amorphous InGaZnO4, O atom (bonded to 3 In and 1 Zn; 2.46 Å from the defect) at an O vacancy holding one H (charge -1; as H on metal; the missing O was bonded to 2 In and 1 Zn; nearest metals In at 2.0 Å, In at 2.1 Å, Zn at 2.4 Å, Ga at 2.8 Å and Ga at 2.9 Å) / HSE06 on r2SCAN geometries (remark: such values missed their lab check; a learned potential made the glass; metals trap two of the electrons, and in HSE06 such forms are almost never as stable as charge +1) / ¹⁷O C_Q: -2.80 MHz
Y-doped rocksalt Al<sub>0.83</sub>Sc<sub>0.17</sub>N with 4.17% of the cation sites substituted, zero stress, one Al<sub>38</sub>Sc<sub>8</sub>Y<sub>2</sub>N<sub>48</sub> special quasirandom structure (SQS) / r2SCAN meta-GGA (remark: the same calculation in r2SCAN+rVV10 missed its lab check) / energy relative to the wurtzite phase: 288.4 meV per formula unit
shorted SrRuO<sub>3</sub>(001)/PbTiO<sub>3</sub>(001)/SrRuO<sub>3</sub>(001) MFM stack (tetragonal P4mm ferroelectric, RuO<sub>2</sub> electrode termination), 21 cation planes thick, ending in PbO, cubic perovskite SrRuO3 strained to fit the film, abrupt single-domain model, planes counted from the interface that the polarization points away from / r2SCAN+rVV10 (remark: not checked against measurements) / out-of-plane polar off-centering of cations relative to anions in cation plane 7: 0.36 Å / out-of-plane polar off-centering of cations relative to anions in cation plane 8: 0.28 Å / out-of-plane polar off-centering of cations relative to anions in cation plane 9: 0.35 Å / out-of-plane polar off-centering of cations relative to anions in cation plane 10: 0.27 Å / out-of-plane polar off-centering of cations relative to anions in cation plane 11: 0.36 Å / out-of-plane polar off-centering of cations relative to anions in cation plane 12: 0.28 Å
the gas-phase reaction P(NEt2)3 → PH(NEt2)2 + EtN=CHMe / ωB97M(2)//PBE0-D3(BJ) (remark: not checked against measurements) / enthalpy of activation at 298 K (one step): 264.6 kJ/mol